DFT results

RPBE on rescaled r2SCAN geometries gives a freestanding nanowire (growth direction [110], diameter 0.79 nm) of Os1 Si1 [Pm-3m, No. 221] (16-atom Os8Si8 repeat unit) a max. site magnetic moment of 0.57 Bohr magnetons, a minimum local magnetic moment (negative if antiparallel to the largest) of -0.03 Bohr magnetons and a net magnetic moment per 16-atom cell (sum of atomic moments) of 2.84 Bohr magnetons.
r²SCAN gives cleavage along a (10-10) plane doped with Re at Ta sites in N1 Ta1 [P-6m2, No. 187] (WC-type structure, 2.95 Re per nm² or 1 per 4 primitive surface cells, neutral cell, cleaved between planes 1.70 Å apart, N-terminated on one side and Ta-terminated on the other) (remark: r2SCAN probably overstates the clean faces' magnetism) a largest magnetic moment on any atom after rigid separation by 0.45 Å of 0.66 Bohr magnetons, a largest magnetic moment on any atom after rigid separation by 0.56 Å of 0.66 Bohr magnetons, a largest magnetic moment on any atom after rigid separation by 0.65 Å of 0.64 Bohr magnetons, a largest magnetic moment on any atom after rigid separation by 1.4 Å of 0.53 Bohr magnetons, a largest magnetic moment on any atom after rigid separation by 2.2 Å of 0.52 Bohr magnetons and a max. atomic magnetic moment (rigid cleavage, fully separated) of 0.47 Bohr magnetons.
PBEsol on rescaled r2SCAN geometries gives a freestanding nanowire (growth direction [10-10], diameter 0.78 nm) of Ti [P63/mmc, No. 194] (14 atoms per period) (remark: partly reconstructed from the ideal cut; a lower magnetic state may have been missed; functionals differ widely on its moments) a max. site magnetic moment of 0.18 Bohr magnetons, a minimum local magnetic moment (negative if antiparallel to the largest) of 0.01 Bohr magnetons and a net magnetic moment per 14-atom cell (sum of atomic moments) of 2.06 Bohr magnetons.
PBEsol predicts that a free-standing 3.96 nm thick (0001) film of Co [P63/mmc] (20 atomic layers) has a max. site magnetic moment of 1.69 Bohr magnetons, a minimum local magnetic moment (negative if antiparallel to the largest) of 1.56 Bohr magnetons and a net magnetic moment per 20-atom cell (sum of atomic moments) of 31.58 Bohr magnetons.
PBEsol on rescaled r2SCAN geometries gives a free-standing 1.29 nm diameter [100] nanowire of Al3Ti [I4/mmm] (D022 structure, 32 atoms per repeat, as Al24Ti8) a max. site magnetic moment of 1.05 Bohr magnetons, a minimum local magnetic moment (negative if antiparallel to the largest) of -0.05 Bohr magnetons and a net magnetic moment per 32-atom cell (sum of atomic moments) of 1.87 Bohr magnetons.
r²SCAN predicts that a free-standing 0.65 nm thick (11-20) film of MoP [P-6m2] (4 atomic layers, with 5.6 H atoms/nm² adsorbed in an ordered layer on the top face) (remark: magnetic here, unlike the bulk, perhaps spuriously; functionals differ widely on its moments) has a max. site magnetic moment of 0.43 Bohr magnetons, a minimum local magnetic moment (negative if antiparallel to the largest) of -0.02 Bohr magnetons and a net magnetic moment per 9-atom cell (sum of atomic moments) of 0.44 Bohr magnetons.
RPBE on rescaled r2SCAN geometries predicts that a free-standing 1.58 nm diameter [110] nanowire of TiN [Fm-3m] (62 atoms per repeat, as Ti31N31) has a max. site magnetic moment of 0.53 Bohr magnetons, a minimum local magnetic moment (negative if antiparallel to the largest) of -0.45 Bohr magnetons and a net magnetic moment per 62-atom cell (sum of atomic moments) of 0.63 Bohr magnetons.
r²SCAN predicts that cleavage through a sheet of Ni on Rh sites in the (111) plane of Rh [Fm-3m] (4.0 Ni per nm² or 1 per 4 primitive cells of the plane, neutral cell, cut between atomic planes 2.19 Å apart) (remark: r2SCAN probably overstates the clean faces' magnetism) has a largest magnetic moment on any atom after rigid separation by 0.25 Å of 1.13 Bohr magnetons, a largest magnetic moment on any atom after rigid separation by 0.45 Å of 1.14 Bohr magnetons, a largest magnetic moment on any atom after rigid separation by 0.65 Å of 1.14 Bohr magnetons, a largest magnetic moment on any atom after rigid separation by 0.9 Å of 1.15 Bohr magnetons, a largest magnetic moment on any atom after rigid separation by 1.4 Å of 1.15 Bohr magnetons and a largest magnetic moment on any atom after rigid separation by 2.2 Å of 1.14 Bohr magnetons.
r²SCAN predicts that a freestanding nanowire (growth direction [111], diameter 0.81 nm) of Al1 Os1 [Pm-3m, No. 221] (20-atom Al10Os10 repeat unit) (remark: partly reconstructed from the ideal cut; magnetic here, unlike the bulk, perhaps spuriously; functionals differ widely on its moments; another spin state competes; another spin state is nearly tied, and may conduct very differently) has a max. site magnetic moment of 0.72 Bohr magnetons, a minimum local magnetic moment (negative if antiparallel to the largest) of -0.20 Bohr magnetons and a net magnetic moment per 20-atom cell (sum of atomic moments) of 0.68 Bohr magnetons.
r²SCAN predicts that a freestanding nanowire (growth direction [2-1-10], diameter 1.16 nm) of Al3 Cu2 [P-3m1, No. 164] (30-atom Al18Cu12 repeat unit) (remark: magnetic here, unlike the bulk, perhaps spuriously; functionals differ widely on its moments; another spin state competes) has a max. site magnetic moment of 0.10 Bohr magnetons, a minimum local magnetic moment (negative if antiparallel to the largest) of -0.05 Bohr magnetons and a net magnetic moment per 30-atom cell (sum of atomic moments) of 0.35 Bohr magnetons.
RPBE on rescaled r2SCAN geometries gives a freestanding nanowire (growth direction [2-1-10], diameter 0.47 nm) of N1 Ta2 [P-3m1, No. 164] (4-atom Ta2N2 repeat unit) a max. site magnetic moment of 0.26 Bohr magnetons, a minimum local magnetic moment (negative if antiparallel to the largest) of -0.26 Bohr magnetons and a net magnetic moment per 4-atom cell (sum of atomic moments) of 0.00 Bohr magnetons.
RPBE on rescaled r2SCAN geometries gives a freestanding nanowire (growth direction [0001], diameter 0.87 nm) of Si2 Ta1 [P6222, No. 180] (27-atom Ta9Si18 repeat unit) (remark: partly reconstructed from the ideal cut) a max. site magnetic moment of 0.18 Bohr magnetons, a minimum local magnetic moment (negative if antiparallel to the largest) of -0.01 Bohr magnetons and a net magnetic moment per 27-atom cell (sum of atomic moments) of 0.40 Bohr magnetons.